Calculations on ZrMnP₂S (I4/mmm) with r2SCAN+rVV10 yield an energy of formation of -1.0 eV per atom. Calculations on Ag₂IrWO₆ (P1̄) with r2SCAN meta-GGA yield a density of 8.01 g/cm³, an energy above competing phases of 71 meV/atom, a cohesive energy of 4.99 eV/atom and a states at Fermi level of 0.16 per eV per atom. Calculations on MgHfAl (Imma) with r2SCAN meta-GGA yield a volume of 19 Å³ per atom. With r2SCAN meta-GGA, we obtain for Sr₃NiZn₂Sb₄ (P1̄) an energy of formation of -0.8 eV per atom. Calculations on NaMgTiTaO₆ (P2₁) with DFT (PBEsol) yield a net moment of 0.0 μB per atom. With r2SCAN meta-GGA, we obtain for Y₃Fe₇Os₂ (R3̄m) a bulk modulus of 109 GPa. With r2SCAN meta-GGA, we obtain for Ca₃RuInP₄ (Cc) an energy of formation of -0.9 eV per atom. With r2SCAN meta-GGA, we obtain for YMn₂Al₂B (P4/mmm) a density of 4.85 g/cm³, an energy above competing phases of 104 meV/atom, a cohesive energy of 4.35 eV/atom and a states at Fermi level of 0.47 per eV per atom.